Relaxed structures from a DFT study of F on N's site at the threading edge (a-type) dislocation in GaN (P63mc)

They can include metastable forms and reference structures, such as a clean host or a free molecule. Learned potentials proposed many of the starting structures, and made any amorphous part.

The defect in the perfect supercell (FGa336N335, charge -2), relaxed in r2SCAN:
672
Lattice="17.5099 -19.2996 0 20.6935 19.2996 0 0 0 10.3674" pbc="T T T"
Ga 11.129 -11.936 0.01
Ga 14.302 -11.907 0.01
Ga 9.547 -9.185 0.003
Ga 12.729 -9.177 0.002
Ga 7.96 -6.431 0
Ga 28.652 -3.677 0.001
Ga 31.833 -3.681 0.005
Ga 1.615 -0.961 0.011
Ga 36.575 -0.998 0.02
Ga 27.059 -0.92 0.002
Ga 30.24 -0.922 0.007
Ga 33.419 -0.926 0.015
Ga 25.466 1.838 0.002
Ga 28.647 1.837 0.006
Ga 31.826 1.833 0.015
Ga 35.015 1.835 0.026
Ga 23.873 4.595 0.001
Ga 27.049 4.596 0.005
Ga 30.214 4.598 0.011
Ga 33.342 4.602 0.02
Ga 22.285 7.351 0.001
Ga 25.466 7.353 0.003
Ga 28.646 7.356 0.005
Ga 17.511 10.105 0
Ga 20.695 10.106 0.002
Ga 23.878 10.107 0.002
Ga 27.06 10.11 0.002
Ga 15.915 12.855 0.003
Ga 19.102 12.857 0.005
Ga 22.288 12.86 0.004
Ga 25.472 12.863 0.002
Ga 17.498 15.595 0.011
Ga 20.697 15.605 0.01
Ga 23.885 15.612 0.003
Ga 17.482 -17.785 0.127
Ga 15.625 -14.567 0.126
N 19.058 -14.73 1.808
N 22.286 -14.702 1.917
N 17.499 -11.945 1.933
N 20.696 -11.949 1.917
N 23.883 -11.945 1.928
N 15.918 -9.188 1.949
N 19.104 -9.189 1.934
N 22.289 -9.189 1.935
N 25.473 -9.188 1.939
N 14.328 -6.431 1.949
N 17.512 -6.432 1.945
N 20.696 -6.432 1.941
N 23.88 -6.432 1.943
N 27.064 -6.432 1.947
N 9.552 -3.675 1.949
N 12.736 -3.675 1.948
N 15.92 -3.675 1.947
N 19.104 -3.675 1.946
N 22.287 -3.675 1.946
N 25.471 -3.675 1.949
N 4.778 -0.921 1.95
N 7.961 -0.918 1.945
N 11.145 -0.918 1.946
N 14.329 -0.919 1.947
N 17.512 -0.919 1.947
N 20.695 -0.919 1.948
N 3.18 1.827 1.933
N 6.37 1.838 1.934
N 9.554 1.839 1.941
N 12.737 1.838 1.945
N 15.92 1.838 1.947
N 19.103 1.838 1.949
N 7.963 4.596 1.934
N 11.146 4.595 1.942
N 14.329 4.595 1.946
N 17.512 4.594 1.949
N 9.556 7.353 1.939
N 12.738 7.351 1.945
N 15.92 7.351 1.949
N 11.146 10.11 1.945
N 17.514 -17.523 2.016
N 15.867 -14.67 2.015
N 11.137 -11.943 1.962
N 14.319 -11.938 1.963
N 9.55 -9.188 1.956
N 12.732 -9.185 1.955
N 7.96 -6.432 1.953
N 11.143 -6.43 1.952
N 30.246 -6.434 1.952
N 6.369 -3.676 1.951
N 28.654 -3.676 1.954
N 31.837 -3.678 1.959
N 1.596 -0.931 1.963
N 23.878 -0.919 1.951
N 27.062 -0.919 1.955
N 30.245 -0.92 1.961
N 33.429 -0.921 1.969
N 36.605 -0.936 1.976
N 22.286 1.838 1.952
N 25.469 1.838 1.955
N 28.652 1.838 1.96
N 31.835 1.839 1.969
N 35.026 1.841 1.982
N 20.694 4.595 1.952
N 23.876 4.595 1.954
N 27.056 4.596 1.958
N 30.235 4.597 1.964
N 33.411 4.597 1.976
N 19.103 7.351 1.952
N 22.286 7.351 1.954
N 25.468 7.353 1.956
N 28.65 7.354 1.958
N 14.328 10.107 1.95
N 17.512 10.107 1.953
N 20.695 10.107 1.955
N 23.878 10.108 1.955
N 27.061 10.11 1.955
N 15.918 12.861 1.956
N 19.103 12.862 1.958
N 22.287 12.863 1.957
N 25.471 12.865 1.954
N 17.508 15.613 1.964
N 20.695 15.616 1.963
N 23.88 15.618 1.956
Ga 17.498 -15.63 2.542
Ga 20.668 -15.615 2.509
Ga 19.096 -12.893 2.509
Ga 12.727 -12.86 2.607
Ga 22.287 -12.866 2.558
Ga 15.915 -12.836 2.633
Ga 11.141 -10.104 2.598
Ga 14.325 -10.098 2.597
Ga 17.516 -10.108 2.577
Ga 20.695 -10.113 2.567
Ga 23.88 -10.109 2.572
Ga 27.063 -10.109 2.58
Ga 19.105 -7.352 2.579
Ga 22.288 -7.352 2.579
Ga 25.471 -7.352 2.582
Ga 28.654 -7.353 2.587
Ga 9.552 -7.349 2.593
Ga 12.735 -7.346 2.591
Ga 15.921 -7.349 2.586
Ga 4.78 -4.598 2.593
Ga 7.961 -4.594 2.59
Ga 11.144 -4.592 2.589
Ga 14.329 -4.593 2.587
Ga 17.513 -4.594 2.585
Ga 20.696 -4.595 2.583
Ga 23.879 -4.595 2.585
Ga 27.062 -4.595 2.589
Ga 30.244 -4.597 2.594
Ga 35.013 -1.852 2.612
Ga 3.193 -1.846 2.598
Ga 6.371 -1.837 2.587
Ga 9.553 -1.836 2.586
Ga 12.737 -1.837 2.586
Ga 15.92 -1.837 2.586
Ga 19.104 -1.838 2.586
Ga 22.286 -1.838 2.587
Ga 25.469 -1.838 2.591
Ga 28.652 -1.839 2.595
Ga 31.834 -1.84 2.602
Ga 1.616 0.901 2.633
Ga 4.78 0.923 2.578
Ga 7.961 0.922 2.579
Ga 11.145 0.92 2.583
Ga 14.328 0.919 2.585
Ga 17.511 0.919 2.587
Ga 20.694 0.919 2.589
Ga 23.877 0.919 2.591
Ga 27.059 0.918 2.595
Ga 30.242 0.918 2.602
Ga 33.426 0.917 2.61
Ga 6.365 3.679 2.566
Ga 9.553 3.677 2.578
Ga 12.737 3.676 2.583
Ga 15.92 3.675 2.586
Ga 19.103 3.675 2.589
Ga 22.285 3.675 2.591
Ga 25.466 3.676 2.595
Ga 28.645 3.676 2.601
Ga 31.821 3.676 2.613
Ga 7.962 6.434 2.572
Ga 11.145 6.433 2.581
Ga 14.328 6.432 2.586
Ga 17.511 6.432 2.589
Ga 20.694 6.432 2.591
Ga 23.877 6.433 2.594
Ga 27.058 6.434 2.596
Ga 30.239 6.436 2.601
Ga 12.736 9.189 2.586
Ga 15.919 9.188 2.59
Ga 19.103 9.188 2.592
Ga 22.286 9.189 2.594
Ga 25.469 9.19 2.594
Ga 28.652 9.192 2.596
Ga 14.326 11.944 2.592
Ga 17.51 11.943 2.595
Ga 20.695 11.944 2.595
Ga 23.879 11.945 2.595
Ga 27.063 11.947 2.593
Ga 15.915 14.697 2.599
Ga 19.102 14.697 2.601
Ga 22.289 14.699 2.598
Ga 20.695 17.452 2.607
Ga 14.298 -15.628 2.651
Ga 36.594 0.896 2.651
N 17.518 -15.619 4.507
N 20.706 -15.626 4.47
N 19.106 -12.855 4.47
N 22.294 -12.862 4.509
N 14.328 -10.108 4.549
N 17.513 -10.105 4.53
N 20.699 -10.101 4.518
N 23.882 -10.106 4.525
N 27.065 -10.108 4.533
N 9.552 -7.351 4.545
N 15.92 -7.35 4.539
N 28.655 -7.351 4.54
N 12.736 -7.35 4.544
N 19.105 -7.349 4.532
N 22.289 -7.348 4.531
N 25.472 -7.35 4.535
N 4.778 -4.595 4.546
N 7.961 -4.594 4.543
N 11.145 -4.594 4.542
N 14.328 -4.594 4.54
N 17.512 -4.594 4.538
N 20.696 -4.593 4.536
N 23.88 -4.593 4.538
N 27.063 -4.594 4.542
N 30.246 -4.595 4.547
N 6.37 -1.838 4.54
N 9.554 -1.837 4.539
N 12.737 -1.837 4.539
N 15.92 -1.837 4.539
N 19.104 -1.837 4.539
N 22.287 -1.837 4.54
N 25.471 -1.837 4.543
N 28.654 -1.837 4.548
N 4.781 0.919 4.531
N 7.964 0.919 4.532
N 11.146 0.919 4.536
N 14.329 0.919 4.538
N 17.512 0.919 4.54
N 20.695 0.919 4.542
N 23.878 0.919 4.544
N 27.062 0.92 4.548
N 6.377 3.676 4.518
N 9.557 3.676 4.53
N 12.739 3.676 4.536
N 15.921 3.676 4.539
N 19.103 3.676 4.542
N 22.286 3.676 4.544
N 25.469 3.676 4.548
N 7.965 6.435 4.525
N 11.147 6.433 4.534
N 14.329 6.433 4.539
N 17.512 6.433 4.542
N 20.695 6.433 4.544
N 23.878 6.433 4.546
N 27.061 6.434 4.549
N 12.737 9.19 4.539
N 15.92 9.189 4.543
N 19.104 9.189 4.545
N 22.287 9.19 4.546
N 25.47 9.19 4.547
N 28.653 9.191 4.549
N 14.328 11.946 4.545
N 17.512 11.946 4.547
N 20.695 11.946 4.548
N 23.879 11.947 4.547
N 27.063 11.948 4.546
N 14.333 -15.621 4.595
N 12.736 -12.863 4.559
N 15.921 -12.864 4.575
N 11.144 -10.107 4.55
N 3.186 -1.838 4.55
N 31.838 -1.837 4.555
N 35.022 -1.839 4.564
N 1.595 0.92 4.575
N 30.246 0.92 4.555
N 33.433 0.921 4.565
N 36.617 0.923 4.595
N 28.652 3.677 4.553
N 31.837 3.677 4.564
N 30.245 6.435 4.553
N 15.919 14.703 4.552
N 19.104 14.703 4.553
N 22.288 14.703 4.551
N 20.698 17.461 4.559
Ga 19.126 -14.691 5.107
Ga 22.29 -14.702 5.137
Ga 20.698 -11.945 5.137
Ga 17.52 -17.43 5.221
Ga 15.951 -14.712 5.221
Ga 11.142 -11.944 5.193
Ga 14.328 -11.944 5.2
Ga 17.527 -11.945 5.165
Ga 23.883 -11.945 5.159
Ga 9.551 -9.188 5.187
Ga 12.735 -9.187 5.186
Ga 15.924 -9.188 5.178
Ga 19.108 -9.188 5.167
Ga 22.29 -9.187 5.164
Ga 25.473 -9.189 5.17
Ga 7.96 -6.432 5.184
Ga 11.144 -6.431 5.182
Ga 14.329 -6.431 5.18
Ga 17.514 -6.432 5.175
Ga 20.697 -6.432 5.172
Ga 23.881 -6.431 5.173
Ga 27.063 -6.432 5.178
Ga 30.246 -6.434 5.182
Ga 6.37 -3.675 5.182
Ga 9.553 -3.674 5.18
Ga 12.737 -3.675 5.179
Ga 15.921 -3.675 5.178
Ga 19.104 -3.675 5.176
Ga 22.287 -3.675 5.177
Ga 25.471 -3.675 5.18
Ga 28.654 -3.676 5.184
Ga 31.837 -3.677 5.19
Ga 1.596 -0.92 5.2
Ga 4.78 -0.915 5.179
Ga 7.962 -0.917 5.176
Ga 11.145 -0.918 5.176
Ga 14.329 -0.918 5.177
Ga 17.512 -0.919 5.178
Ga 20.695 -0.919 5.179
Ga 23.878 -0.919 5.181
Ga 27.061 -0.919 5.186
Ga 30.245 -0.919 5.191
Ga 33.429 -0.919 5.199
Ga 36.616 -0.923 5.208
Ga 6.373 1.842 5.167
Ga 9.555 1.839 5.171
Ga 12.737 1.838 5.175
Ga 15.92 1.838 5.178
Ga 19.103 1.838 5.18
Ga 22.286 1.838 5.182
Ga 25.469 1.838 5.186
Ga 28.652 1.838 5.191
Ga 31.837 1.838 5.2
Ga 35.02 1.838 5.224
Ga 3.195 1.851 5.165
Ga 7.965 4.597 5.163
Ga 11.147 4.596 5.172
Ga 14.329 4.595 5.177
Ga 17.512 4.594 5.18
Ga 20.694 4.595 5.182
Ga 23.877 4.595 5.185
Ga 27.059 4.596 5.188
Ga 30.241 4.597 5.194
Ga 33.427 4.601 5.208
Ga 9.555 7.353 5.169
Ga 12.737 7.352 5.176
Ga 15.92 7.351 5.18
Ga 19.103 7.351 5.183
Ga 22.286 7.351 5.185
Ga 25.469 7.353 5.186
Ga 28.651 7.354 5.189
Ga 11.145 10.11 5.176
Ga 14.328 10.108 5.181
Ga 17.511 10.107 5.184
Ga 20.695 10.108 5.185
Ga 23.878 10.109 5.186
Ga 27.061 10.11 5.186
Ga 15.919 12.863 5.186
Ga 19.103 12.863 5.188
Ga 22.287 12.864 5.187
Ga 25.471 12.866 5.185
Ga 17.511 15.619 5.194
Ga 20.696 15.621 5.193
Ga 23.88 15.622 5.187
N 19.205 -14.646 7.017
N 22.324 -14.695 7.09
N 11.143 -11.946 7.146
N 17.519 -11.94 7.119
N 20.722 -11.92 7.09
N 23.893 -11.939 7.111
N 9.551 -9.189 7.139
N 12.736 -9.189 7.139
N 15.921 -9.187 7.131
N 19.107 -9.185 7.12
N 22.298 -9.178 7.116
N 25.477 -9.185 7.123
N 7.96 -6.432 7.136
N 11.144 -6.432 7.135
N 14.328 -6.432 7.133
N 17.512 -6.431 7.128
N 20.697 -6.43 7.125
N 23.883 -6.428 7.126
N 27.065 -6.431 7.13
N 30.248 -6.433 7.135
N 6.369 -3.676 7.135
N 9.553 -3.675 7.133
N 12.737 -3.675 7.132
N 15.92 -3.675 7.131
N 19.104 -3.675 7.13
N 22.288 -3.674 7.13
N 25.472 -3.674 7.133
N 28.655 -3.675 7.137
N 31.838 -3.676 7.143
N 4.78 -0.918 7.132
N 7.963 -0.919 7.129
N 11.146 -0.919 7.129
N 14.329 -0.919 7.13
N 17.512 -0.919 7.131
N 20.695 -0.919 7.132
N 23.879 -0.918 7.135
N 27.063 -0.918 7.138
N 30.246 -0.918 7.144
N 3.194 1.842 7.119
N 6.375 1.839 7.12
N 9.556 1.838 7.125
N 12.738 1.838 7.128
N 15.921 1.838 7.131
N 19.103 1.838 7.133
N 22.286 1.838 7.135
N 25.47 1.838 7.138
N 28.654 1.839 7.144
N 7.976 4.598 7.116
N 11.151 4.596 7.125
N 14.331 4.595 7.13
N 17.512 4.595 7.133
N 20.695 4.595 7.135
N 23.877 4.595 7.138
N 27.06 4.596 7.141
N 30.244 4.597 7.146
N 9.56 7.355 7.122
N 12.74 7.353 7.129
N 15.921 7.351 7.133
N 19.104 7.351 7.135
N 22.286 7.352 7.137
N 25.469 7.353 7.139
N 28.652 7.354 7.142
N 11.148 10.111 7.129
N 14.329 10.108 7.133
N 17.512 10.108 7.137
N 20.695 10.108 7.138
N 23.878 10.109 7.139
N 27.061 10.11 7.139
N 15.92 12.864 7.139
N 19.104 12.864 7.141
N 22.287 12.865 7.14
N 25.47 12.866 7.138
N 17.512 15.621 7.145
N 20.696 15.623 7.146
N 23.879 15.623 7.14
N 17.527 -17.4 7.191
N 15.98 -14.72 7.192
N 14.332 -11.948 7.152
N 1.594 -0.915 7.153
N 33.431 -0.916 7.152
N 36.619 -0.915 7.157
N 31.84 1.838 7.153
N 35.028 1.842 7.176
N 33.436 4.598 7.157
Ga 20.736 -15.608 7.726
Ga 22.299 -12.859 7.736
Ga 19.136 -12.838 7.726
Ga 14.35 -15.612 7.794
Ga 12.735 -12.863 7.789
Ga 15.935 -12.873 7.768
Ga 11.143 -10.106 7.779
Ga 14.331 -10.104 7.773
Ga 17.517 -10.106 7.763
Ga 20.707 -10.097 7.752
Ga 23.885 -10.104 7.756
Ga 27.066 -10.108 7.763
Ga 28.655 -7.352 7.77
Ga 9.552 -7.35 7.776
Ga 12.736 -7.349 7.773
Ga 15.922 -7.349 7.769
Ga 19.106 -7.349 7.763
Ga 22.292 -7.346 7.762
Ga 25.473 -7.349 7.766
Ga 4.779 -4.596 7.775
Ga 7.961 -4.594 7.773
Ga 11.145 -4.593 7.772
Ga 14.329 -4.593 7.771
Ga 17.512 -4.593 7.768
Ga 20.696 -4.593 7.767
Ga 23.88 -4.592 7.769
Ga 27.063 -4.594 7.772
Ga 30.245 -4.596 7.777
Ga 3.19 -1.837 7.774
Ga 6.371 -1.837 7.77
Ga 9.554 -1.837 7.769
Ga 12.737 -1.837 7.769
Ga 15.92 -1.837 7.769
Ga 19.104 -1.837 7.77
Ga 22.287 -1.837 7.771
Ga 25.47 -1.837 7.774
Ga 28.653 -1.838 7.779
Ga 31.837 -1.838 7.785
Ga 35.021 -1.84 7.785
Ga 1.595 0.937 7.768
Ga 4.782 0.923 7.763
Ga 7.964 0.92 7.763
Ga 11.146 0.92 7.766
Ga 14.329 0.919 7.769
Ga 17.512 0.919 7.771
Ga 20.695 0.919 7.772
Ga 23.878 0.919 7.775
Ga 27.061 0.919 7.779
Ga 30.245 0.919 7.785
Ga 33.432 0.921 7.8
Ga 36.634 0.933 7.794
Ga 6.386 3.681 7.752
Ga 9.56 3.677 7.761
Ga 12.74 3.676 7.767
Ga 15.921 3.676 7.77
Ga 19.103 3.675 7.772
Ga 22.285 3.676 7.775
Ga 25.467 3.676 7.778
Ga 28.65 3.677 7.782
Ga 31.835 3.677 7.785
Ga 7.968 6.436 7.756
Ga 11.148 6.434 7.764
Ga 14.33 6.432 7.769
Ga 17.512 6.432 7.773
Ga 20.695 6.432 7.775
Ga 23.877 6.433 7.777
Ga 27.06 6.434 7.779
Ga 30.243 6.435 7.783
Ga 12.737 9.189 7.769
Ga 15.92 9.188 7.773
Ga 19.103 9.188 7.776
Ga 22.286 9.189 7.777
Ga 25.47 9.19 7.778
Ga 28.653 9.192 7.779
Ga 14.327 11.945 7.775
Ga 17.511 11.944 7.778
Ga 20.695 11.945 7.778
Ga 23.879 11.946 7.778
Ga 27.062 11.948 7.776
Ga 15.918 14.701 7.78
Ga 19.103 14.701 7.783
Ga 22.288 14.702 7.78
Ga 20.697 17.46 7.789
Ga 17.688 -15.521 7.912
N 14.217 -15.616 9.746
N 20.752 -15.627 9.677
N 12.722 -12.857 9.746
N 15.903 -12.85 9.732
N 22.301 -12.858 9.69
N 19.128 -12.816 9.677
N 11.14 -10.102 9.733
N 14.323 -10.091 9.727
N 17.507 -10.106 9.716
N 20.706 -10.093 9.705
N 23.885 -10.103 9.709
N 27.066 -10.108 9.716
N 28.654 -7.352 9.723
N 9.552 -7.349 9.729
N 12.734 -7.345 9.727
N 15.92 -7.348 9.723
N 19.104 -7.349 9.716
N 22.291 -7.344 9.715
N 25.473 -7.349 9.719
N 4.781 -4.599 9.729
N 7.962 -4.594 9.726
N 11.144 -4.592 9.725
N 14.328 -4.593 9.723
N 17.512 -4.593 9.721
N 20.695 -4.593 9.72
N 23.88 -4.592 9.722
N 27.062 -4.594 9.725
N 30.243 -4.597 9.73
N 3.198 -1.851 9.728
N 34.991 -1.876 9.738
N 6.372 -1.839 9.724
N 9.554 -1.837 9.722
N 12.737 -1.837 9.722
N 15.92 -1.837 9.723
N 19.103 -1.837 9.723
N 22.286 -1.837 9.724
N 25.469 -1.837 9.727
N 28.651 -1.839 9.732
N 31.831 -1.842 9.738
N 36.564 0.82 9.747
N 1.598 0.898 9.733
N 4.777 0.915 9.716
N 7.963 0.919 9.716
N 11.146 0.919 9.719
N 14.329 0.919 9.722
N 17.512 0.919 9.723
N 20.694 0.919 9.725
N 23.876 0.919 9.728
N 27.058 0.918 9.732
N 30.238 0.916 9.738
N 6.388 3.678 9.704
N 9.561 3.676 9.714
N 12.74 3.675 9.72
N 15.921 3.675 9.723
N 19.103 3.675 9.725
N 22.284 3.675 9.728
N 25.463 3.675 9.73
N 28.635 3.674 9.734
N 31.789 3.67 9.738
N 7.969 6.436 9.709
N 11.148 6.433 9.717
N 14.33 6.432 9.722
N 17.512 6.432 9.726
N 20.694 6.432 9.728
N 23.876 6.433 9.73
N 27.058 6.434 9.733
N 30.237 6.436 9.737
N 12.736 9.188 9.722
N 15.92 9.188 9.726
N 19.103 9.188 9.729
N 22.287 9.189 9.73
N 25.47 9.19 9.731
N 28.652 9.193 9.732
N 14.324 11.942 9.727
N 17.51 11.943 9.731
N 20.696 11.944 9.732
N 23.88 11.945 9.731
N 27.063 11.947 9.729
N 15.909 14.69 9.733
N 19.101 14.696 9.736
N 22.29 14.698 9.733
N 20.696 17.445 9.746
N 33.422 0.915 9.752
Ga 19.033 -14.745 10.107
F 16.751 -16.062 10.231
Ga 22.303 -14.694 10.333
Ga 17.528 -11.949 10.35
Ga 20.712 -11.939 10.333
Ga 23.887 -11.943 10.341
Ga 19.108 -9.19 10.348
Ga 22.293 -9.183 10.349
Ga 6.37 1.843 10.348
Ga 3.191 1.854 10.35
Ga 7.97 4.597 10.349
Ga 15.924 -9.183 10.364
Ga 25.474 -9.188 10.354
Ga 11.142 -6.428 10.366
Ga 14.329 -6.429 10.364
Ga 17.514 -6.431 10.359
Ga 20.697 -6.432 10.356
Ga 23.881 -6.43 10.358
Ga 27.063 -6.433 10.361
Ga 30.245 -6.436 10.366
Ga 6.371 -3.676 10.366
Ga 9.553 -3.673 10.363
Ga 12.737 -3.674 10.363
Ga 15.921 -3.675 10.361
Ga 19.104 -3.675 10.36
Ga 22.287 -3.675 10.361
Ga 25.47 -3.675 10.364
Ga 4.784 -0.918 10.364
Ga 7.963 -0.917 10.36
Ga 11.146 -0.918 10.36
Ga 14.329 -0.918 10.361
Ga 17.512 -0.919 10.362
Ga 20.695 -0.919 10.363
Ga 23.877 -0.919 10.365
Ga 9.554 1.839 10.355
Ga 12.737 1.838 10.359
Ga 15.92 1.838 10.362
Ga 19.103 1.838 10.364
Ga 22.285 1.838 10.366
Ga 11.149 4.595 10.356
Ga 14.33 4.594 10.361
Ga 17.512 4.594 10.364
Ga 20.693 4.594 10.366
Ga 9.557 7.354 10.353
Ga 12.738 7.351 10.36
Ga 15.92 7.35 10.364
Ga 19.103 7.35 10.366
Ga 11.146 10.109 10.36
Ga 14.327 10.105 10.364
